Calculated properties

a-InGaZnO4 (cooling rate 270 K/ps), In atom (neighbours O at 2.10, 2.14, 2.19 and 2.40 Å; nearest metal Ga at 2.94 Å; 3.43 Å from the defect) with the most spin in its sphere at an O vacancy holding one H (charge 0; as H on metal; the missing O was bonded to 2 In and 1 Zn; nearest metals In at 2.0 Å, Zn at 2.1 Å, In at 2.6 Å, Ga at 3.2 Å and Ga at 3.3 Å); LAK on r²SCAN geometries (remark: not checked against measurements; a learned potential made the glass; it may ionize in a larger cell; the isotropic part lacks core polarization; this form is never the stable one in HSE06); isotropic part of the ¹¹⁵In hyperfine tensor 6623 MHz; ¹¹⁵In HFCC (smallest-magnitude principal component) 6543 MHz; ¹¹⁵In A-tensor principal value (middle by absolute value) 6548 MHz; largest-magnitude principal value of the ¹¹⁵In hyperfine tensor 6779 MHz